Calculated properties

CaCd2 in P63/mmc by DFT (r2SCAN) -> absorption of a small sphere in water (400 to 700 nm) 29 μm²/μm³, absorption of a small sphere in water (700 to 1350 nm) 3.7 μm²/μm³
CaLaAuGa in No. 216 by DFT (r2SCAN) -> absorption of a small sphere in water (400 to 700 nm) 28 μm²/μm³, absorption of a small sphere in water (700 to 1350 nm) 6.8 μm²/μm³
PdZn2In in Cmcm by DFT (r2SCAN) -> absorption of a small sphere in water (400 to 700 nm) 15 μm²/μm³, absorption of a small sphere in water (700 to 1350 nm) 3.2 μm²/μm³
CeRu₂B₂ in No. 70 by DFT (r2SCAN) -> absorption of a small sphere in water (400 to 700 nm) 12 μm²/μm³, absorption of a small sphere in water (700 to 1350 nm) 4.3 μm²/μm³
Ca4Rh in Cmce by r2SCAN+rVV10 -> absorption of a small sphere in water (400 to 700 nm) 50 μm²/μm³, absorption of a small sphere in water (700 to 1350 nm) 7.2 μm²/μm³
TaZnGa₂ in No. 119 by DFT (r2SCAN) -> absorption of a small sphere in water (400 to 700 nm) 8.2 μm²/μm³, absorption of a small sphere in water (700 to 1350 nm) 5.8 μm²/μm³
TaWTe4 in Pmn21 by r2SCAN+rVV10 -> absorption of a small sphere in water (400 to 700 nm) 9.9 μm²/μm³, absorption of a small sphere in water (700 to 1350 nm) 6.0 μm²/μm³
HfWCr₄ in No. 216 by DFT (r2SCAN) -> absorption of a small sphere in water (400 to 700 nm) 7.7 μm²/μm³, absorption of a small sphere in water (700 to 1350 nm) 2.5 μm²/μm³
PdCu₄Au₃ in No. 51 by DFT (r2SCAN) -> absorption of a small sphere in water (400 to 700 nm) 24 μm²/μm³, absorption of a small sphere in water (700 to 1350 nm) 3.7 μm²/μm³
Sc₆Pt₁₃In₄ in No. 229 by DFT (r2SCAN) -> absorption of a small sphere in water (400 to 700 nm) 12 μm²/μm³, absorption of a small sphere in water (700 to 1350 nm) 5.7 μm²/μm³
PdAuSn₄ in No. 123 by DFT (r2SCAN) -> absorption of a small sphere in water (400 to 700 nm) 16 μm²/μm³, absorption of a small sphere in water (700 to 1350 nm) 3.2 μm²/μm³
Ag₂PdCl₅ in No. 63 by r2SCAN+rVV10 -> absorption of a small sphere in water (400 to 700 nm) 22 μm²/μm³, absorption of a small sphere in water (700 to 1350 nm) 15 μm²/μm³